- orthorhombic ordered Zr0.25Ti1.75N (space group No. 38), -2% [001] uniaxial strain: GFN1-xTB (tight binding) cell volume per atom 12 Å³/atom
- tetragonal TiZr2VN4 (space group No. 99): MACE-MPA-0 (machine-learned potential) bulk modulus K 230 GPa
- rock-salt SnP (space group No. 225), -3% [001] uniaxial strain: MACE-MPA-0 (machine-learned potential) frequency of the lowest Γ-point optical mode (negative values denote imaginary frequencies) 96.47 1/cm
- elpasolite Cs2KYF6: r²SCAN electron effective mass m* 0.48 mₑ
- rhombohedral Al4NAsSb2 (space group No. 160): MACE-MPA-0 (machine-learned potential) (remark: without LO-TO splitting) highest optical phonon frequency at Γ 658 1/cm
- trigonal TiW2S3Se3 (space group No. 156): LDA (remark: doubtful: it includes the strain energy of another functional's geometry) ΔE_f -0.8 eV atom⁻¹
- monoclinic MnVAs2Br2 (space group No. 6): PBEsol (remark: doubtful) electronic density of states near the Fermi level (within about 0.2 eV) 0.422 states/eV per atom, spin polarization near the Fermi level 7.59 %
- monoclinic Nb2O5 (space group No. 10): r²SCAN (remark: doubtful: it includes the strain energy of another functional's geometry) E − E(Pmmn) 19.66 meV per atom
- rhombohedral Bi3SbTe6 (space group No. 160), (0001)-plane biaxial strain: -1.6%: PBE+D3(BJ) strain perpendicular to the (0001) plane 1.729 %
- trigonal V2Si3C5 (space group No. 156), keeping the W2Si3C5 lattice: PBEsol calculated band gap 0.0 eV
- monoclinic Ta5WN3 (space group No. 8), (100)-plane biaxial strain: -2%: r²SCAN cell parameter a 5.352 angstrom, unit-cell edge length b 8.926 angstrom, c 4.838 angstrom, volumetric mass density 16.25 g/cm^3, mean nearest-neighbour (NN) spacing 2.108 angstrom, shortest N–X distance (X in the first shell) 2.087 angstrom
- trigonal Pb2Sb2O5 (space group No. 164): HSEsol calculated min. direct gap 0.854 eV
- rhombohedral MoSTe (space group No. 160): r²SCAN+D3(BJ) cell volume per atom 21 Å³/atom
- PbSnSSe (space group R3m), +2.25% shear strain between [1-100] and [0001]: PBE (remark: doubtful: the gap is so narrow that the bands may be crossed or inverted) calculated min. direct gap 0.070 eV
- monoclinic ordered Ta0.5Nb0.5VO5 (space group No. 6), (100)-plane biaxial strain: +1%: PET-OMat-S (machine-learned potential) cell volume per atom 17 Å³/atom
- cubic ordered Mg0.25Zn0.75O (space group No. 221): PBEsol ΔE_f -1.7 eV atom⁻¹
- tetragonal HfGeO4 (space group No. 115), at 4 GPa: r²SCAN (remark: doubtful) harmonic mean of the directional hole effective masses 1.615 mₑ
- cubic SrCaFeBiO6 (space group No. 216), keeping the BaCaFeBiO6 lattice: PBE (remark: doubtful) electronic density of states near the Fermi level (within about 0.2 eV) 0.217 states/eV per atom, spin polarization near the Fermi level -78.47 %
- orthorhombic ordered In0.75Ga0.25Se (space group No. 65), +3% [001] uniaxial strain: r²SCAN (remark: doubtful) E_strain 2.965 meV per atom
- cubic TiSiO4 (space group No. 216): GW (G₀W₀@PBE) calculated band gap 7.1 eV
- ZnCl2, sheet: PBEsol frequency of the lowest Γ-point optical mode (negative values denote imaginary frequencies) 125.4 1/cm
- cubic Zr3VC4 (space group No. 221): PBEsol (remark: doubtful) ΔE_f -0.7 eV atom⁻¹
- RuAgO3 (space group Fd-3m): LDA electronic density of states near the Fermi level (within about 0.4 eV) 0.767 states/eV per atom
- trigonal C2Si (space group No. 156): non-SCC DFTB (tight binding) frequency of the lowest Γ-point optical mode (negative values denote imaginary frequencies) 252.3 1/cm
- InAuO (space group Cmme), at 15 GPa: PBEsol calculated band gap 0.0 eV
- InGa3Al2N6 (space group Cm): PBE shortest Ga–X distance (X in the first shell) 1.931 angstrom, distance from Ga to its farthest first-shell neighbor 2.025 angstrom
- orthorhombic ordered Cd0.25Zn0.75S0.5Te0.5 (space group No. 35), (010) biaxial strain, ε_∥ = +2%, ε_⊥ = 0: rSCAN calculated min. direct gap 1.109 eV
- rhombohedral BiSbSe3 (space group No. 160), (0001)-plane biaxial strain: +0.5%: PBE+D3(BJ) cell parameter a 4.106 angstrom, c 28.09 angstrom, volumetric mass density 6.896 g/cm^3, mean nearest-neighbour (NN) spacing 2.869 angstrom, shortest Bi–X distance (X in the first shell) 2.861 angstrom, distance from Bi to its farthest first-shell neighbor 3.060 angstrom
- tetragonal ZrTi2N3 (space group No. 139), -1.5% [100] uniaxial strain: PBEsol cell volume per atom 10 Å³/atom
- cubic TlGaO2 (space group No. 227), at 5 GPa: r²SCAN cell volume per atom 17 Å³/atom
- tetragonal Cd2SiO4 (space group No. 139), keeping the Ca2SiO4 lattice: PBE mean nearest-neighbour (NN) spacing 1.941 angstrom, mean Cd-site bond distance (CN = 9) 2.511 angstrom
- hexagonal ordered Mo0.5W0.5S2 (space group No. 187), (0001)-plane biaxial strain: +2%: LDA E_strain 12.10 meV per atom, mean in-plane stress σ_∥ (positive = tensile) 5.765 GPa